formula; space group; method; result
tetragonal CuTa2O6; P4_2/mnm; DFT (r2SCAN); "elongation of the crystal's equilibrium form 1.18; equilibrium morphology flatness 1; Wulff area ratio A_{hkl}/A_total for the dominant form 41 %; surface energy weighted by Wulff facet area fractions 1.09 J/m2; energy of formation for a particle 5 nanometres in size -2.434 eV per atom; Wulff crystal sphericity 0.95"
Sc6Se2S3; C2/m; DFT (PBEsol); calculated VBM–CBM gap 0.00 eV
Y2CdS4 thiospinel; -; hybrid DFT (HSE06); atomic volume 25.4 Å^3/atom
monoclinic Rb2SiS3; C2/m; evGW0; calculated VBM–CBM gap 5.42 eV